{"compound": "ZnAlInSe4", "space_group": "I-4", "system": "neutral Cu interstitial, 35-atom cell, from the pure elements", "method": "r2SCAN", "remark": "doubtful", "defect formation energy [eV]": 1.3}
{"compound": "rhombohedral ordered Ga₀.₂Al₀.₈As₀.₈Sb₀.₂", "space_group": "R3m", "system": "neutral antisite Ga on the Al sublattice (site 3 of 4), pure-element reservoirs, 40-atom supercell", "method": "LDA", "remark": "doubtful: it includes the strain energy of another functional's geometry", "defect formation energy [eV]": 0.4}
{"compound": "monoclinic Cd3 Se1 Te2", "space_group": "C2", "system": "neutral interstitial Cu atom, pure-element reservoirs, 24-atom supercell", "method": "r2SCAN", "defect formation energy [eV]": 1.5}
{"compound": "orthorhombic Mo1 Se8 Ta1 W2", "space_group": "Pmm2", "system": "neutral W vacancy (site 1 of 2), pure-element reservoirs, 24-atom supercell", "method": "PET-OMat-S (machine-learned potential)", "remark": "doubtful: it includes the strain energy of another functional's geometry", "defect formation energy [eV]": 3.7}
{"compound": "hexagonal Nb1 Se2 Te2 W1", "space_group": "P-6m2", "system": "neutral antisite Nb on the W sublattice, pure-element reservoirs, 24-atom supercell", "method": "MACE-MPA-0 (machine-learned potential)", "remark": "doubtful: it includes the strain energy of another functional's geometry", "defect formation energy [eV]": -1.3}
{"compound": "monoclinic ordered InP₀.₆Sb₀.₄", "space_group": "Cm", "system": "neutral In vacancy (site 4 of 5), pure-element reservoirs, 30-atom supercell", "method": "PW91", "remark": "doubtful: it includes the strain energy of another functional's geometry", "defect formation energy [eV]": 2.1}
{"compound": "monoclinic As1 Be1 Ge1 P1", "space_group": "Pm", "system": "neutral native Ge interstitial, pure-element reservoirs, 32-atom supercell", "method": "PET-OMat-S (machine-learned potential)", "defect formation energy [eV]": 2.8}
{"compound": "tetragonal Al6 Co2 Ir1 Ni3", "space_group": "I4/mmm", "system": "neutral Al vacancy (14-fold site), pure-element reservoirs, 24-atom supercell", "method": "SevenNet-0 (machine-learned potential)", "defect formation energy [eV]": 2.3}
{"compound": "YbMg2Bi2", "space_group": "P-3m1", "system": "neutral Mg vacancy, under -1.2% of biaxial strain in the (0001) plane, 30-atom cell, from the pure elements", "method": "MACE-MPA-0 (machine-learned potential)", "defect formation energy [eV]": 1.4}
{"compound": "tetragonal Ag1 Cu2 Pd1", "space_group": "P4/mmm", "system": "neutral Cu vacancy, pure-element reservoirs, 32-atom supercell", "method": "PET-OMat-S (machine-learned potential)", "defect formation energy [eV]": 0.9}
{"compound": "rhombohedral ordered MgZr₀.₅Ti₀.₅S₃", "space_group": "R3", "system": "neutral antisite Mg on the Zr sublattice, pure-element reservoirs, 40-atom supercell", "method": "PBEsol", "remark": "doubtful: it includes the strain energy of another functional's geometry", "defect formation energy [eV]": 3.9}
{"compound": "monoclinic C5 Hf2 Ta3", "space_group": "C2/m", "system": "neutral Hf vacancy, pure-element reservoirs, 30-atom supercell", "method": "r2SCAN", "defect formation energy [eV]": 7.6}
{"compound": "triclinic Ag1 Au2 I8 Li1", "space_group": "P-1", "system": "neutral Au vacancy (site 2 of 2), pure-element reservoirs, 24-atom supercell", "method": "PBE+D3(BJ)", "defect formation energy [eV]": 1.1}
{"compound": "AgPdAl2", "space_group": "Fm-3m", "system": "neutral Ag vacancy, 32-atom cell, from the pure elements", "method": "PBE", "remark": "doubtful", "defect formation energy [eV]": -0.1}
{"compound": "hexagonal ordered Ti₂Ga₀.₅Al₀.₅C", "space_group": "P-6m2", "system": "neutral interstitial N atom, pure-element reservoirs, 32-atom supercell", "method": "PET-OMAD-S (machine-learned potential)", "defect formation energy [eV]": -1.4}
{"compound": "orthorhombic ordered Sn₀.₁₂₅Ge₀.₈₇₅", "space_group": "Pmm2", "system": "neutral antisite Ge on the Sn sublattice, 32-atom supercell, Sn-rich conditions", "method": "PBE", "defect formation energy [eV]": -0.1}